formula, symmetry, system, functional, result, experimental value
AlAs3GaIn, Imm2, "(010) surface plane, slab thickness = 10.4 Å", DFT-PBE, ionization potential 4.96 eV, -
Cl3LiN3Na2Sc3, Cm, -, PET-MAD-S 1.6 (machine-learned potential), transverse speed of sound in a polycrystal 3.859 km/s; elastic Debye temperature 509.9 K, -
CaF4Mg, P4/mmm, "substitutional Sc on the Ca site (Sc_Ca), substituted fraction x = 1/4", DFT (r2SCAN), net spin moment of the cell 0.968 μB; largest spin moment on one atom 0.764 μB, -
SeTeZn2, P3m1, "(11-20) surface plane, slab thickness = 4.1 Å", DFT (LDA), calculated band gap 2.88 eV, "bulk ZnSe0.5Te0.5 (alloy, F-43m): band gap = 2.3 eV"